[DFT (LDA)] AlCu (space group R-3m), Sn substituting for Al, 1 in 16: DOS near E_F (about ±0.4 eV) = 0.325 states/eV per atom
[vdW-DF-C09] VOCl (space group Pmmn): DOS near E_F (about ±0.4 eV) = 0.747 states/eV per atom, spin polarization P close to the Fermi level = 99.90 %, largest on-site spin moment = 1.908 μ_B [measured: ordered moment = 1.48 μB (orthorhombic, for V, 4 K)]
[DFT (LDA)] InGaTe2 (space group R-3m), neutral vacant In site (Va(In)), 28 atoms per supercell: DOS near E_F (about ±0.4 eV) = 0.360 states/eV per atom
[DFT-r2SCAN] WMoSi2C4 (space group P3m1): DOS near E_F (about ±0.4 eV) = 0.403 states/eV per atom
[WC] Si2CGe (space group R3m), Al substituting for Si (Al(Si)) (3-fold site), +0.5% biaxial strain in the (0001) plane (indexed on the ordered cell), 12.5% Al doping: DOS near E_F (about ±0.4 eV) = 0.156 states/eV per atom
[DFT-PBEsol] HfRuP (space group P31m), B substituting for P (B(P)) (next to 6 Hf and 3 Ru), 1/9 substitution: DOS near E_F (about ±0.4 eV) = 0.474 states/eV per atom
[PBE+D3(BJ)] TaWS2Se2 (space group P3m1), neutral vacant Se site (Va(Se)) (next to 3 W), 24 atoms per supercell: DOS near E_F (about ±0.4 eV) = 0.411 states/eV per atom
[DFT-PBEsol] IrCo2NiAl4 (space group P4/mmm): DOS near E_F (about ±0.4 eV) = 0.400 states/eV per atom, spin polarization P close to the Fermi level = 14.50 %, largest on-site spin moment = 0.402 μ_B
[DFT-PBEsol] RuCoSi2 (space group P21): DOS near E_F (about ±0.4 eV) = 0.541 states/eV per atom, spin polarization P close to the Fermi level = -16.20 %, largest on-site spin moment = 0.599 μ_B
[DFT-r2SCAN] LaBC (space group I4mm): DOS near E_F (about ±0.4 eV) = 0.380 states/eV per atom
[optB88-vdW] HfTiSi2 (space group P21/m): DOS near E_F (about ±0.4 eV) = 0.373 states/eV per atom
[LAK] Pt2GeSi (space group P21/m): DOS near E_F (about ±0.4 eV) = 0.265 states/eV per atom
[DFT-PBEsol] NbVN2 (space group Pmma): DOS near E_F (about ±0.4 eV) = 0.367 states/eV per atom
[vdW-DF] BaCaSi4 (space group P2/m), Y substituting for Ba (Y(Ba)), 1/4 substitution: DOS near E_F (about ±0.4 eV) = 0.256 states/eV per atom
[AM05] ThTc2Si2 (space group I4/mmm), Sn substituting for Si (Sn(Si)), 1 in every 10, with +1.6% equibiaxial strain parallel to (001) in the ordered crystal's frame: DOS near E_F (about ±0.4 eV) = 0.889 states/eV per atom
[DFT (LDA)] Si5C (space group I-4m2), neutral C vacancy, 30-atom cell: DOS near E_F (about ±0.4 eV) = 0.139 states/eV per atom
[DFT-PBEsol] MnB2 (space group P6/mmm), neutral interstitial N (N(i)), 24 atoms per supercell: DOS near E_F (about ±0.4 eV) = 0.452 states/eV per atom, spin polarization P close to the Fermi level = -7.63 %, total magnetic moment per cell = 0.840 μ_B, largest on-site spin moment = 2.049 μ_B
[PBE+D3(BJ)] MoVS4 (space group P-6m2), neutral S vacancy (next to 3 Mo), 24-atom cell: DOS near E_F (about ±0.4 eV) = 0.356 states/eV per atom, spin polarization P close to the Fermi level = -18.72 %, total magnetic moment per cell = 3.097 μ_B, largest on-site spin moment = 0.717 μ_B
[DFT-PBE] TiNbCN (space group R3m), neutral C-on-N antisite, 28-atom cell: DOS near E_F (about ±0.4 eV) = 0.336 states/eV per atom
[DFT-r2SCAN] α-Sr2CrO4, Fe substituting for Cr (Fe(Cr)), 1/5 substitution: DOS near E_F (about ±0.4 eV) = 0.327 states/eV per atom, spin polarization P close to the Fermi level = 97.04 %, total magnetic moment per cell = 12 μ_B, largest on-site spin moment = 3.122 μ_B
[revTPSS] LiMg2Ga (space group Fm-3m): DOS near E_F (about ±0.4 eV) = 0.244 states/eV per atom
[DFT-r2SCAN] ZrTiN (space group Cmmm), neutral N vacancy (next to 4 Ti and 2 Zr), 24-atom cell: DOS near E_F (about ±0.4 eV) = 0.584 states/eV per atom
[DFT-PBE] AuCuSb2 (space group P-3m1) (remark: doubtful: the k-mesh, or the interpolation on it, may be too coarse): DOS near E_F (about ±0.4 eV) = 0.388 states/eV per atom
[DFT-PBE] FeSb3 (space group Im-3), Sn substituting for Sb (Sn(Sb)), 1/24 substitution: DOS near E_F (about ±0.4 eV) = 0.700 states/eV per atom, spin polarization P close to the Fermi level = -58.02 %, total magnetic moment per cell = 6.592 μ_B, largest on-site spin moment = 1.006 μ_B